Simulation summary

Compound, System, Theory, Remark, Segregation energy from the film's middle (negative if favorable) [eV per Ge]
a free-standing (-111) film of 6 cation layers cut from monoclinic (P21/c) Hf0.5Zr0.5O2, "Hf and Zr in alternate planes, bare, doped with 1 Ge for Hf per 44 Å² cell, dopants in the outermost cation layer", LDA on r²SCAN+rVV10 geometries, the same calculation in r2SCAN+rVV10 missed its lab check, -0.544